{"compound": "amorphous InGaZnO4", "system": "O atom (bonded to 1 In, 1 Ga and 2 Zn; 2.69 Å from the defect) at an O vacancy holding one H (charge -1; as H on metal; the missing O was bonded to 1 In and 2 Ga; nearest metals Ga at 1.5 Å, Zn at 1.6 Å, Zn at 2.3 Å, Ga at 2.5 Å and Ga at 3.0 Å)", "method": "r²SCAN", "remark": "such values missed their lab check; a learned potential made the glass; metals trap two of the electrons, and in HSE06 such forms are almost never as stable as charge +1", "quadrupole coupling C_Q of ¹⁷O [MHz]": -2.34, "field-gradient asymmetry η": 0.36}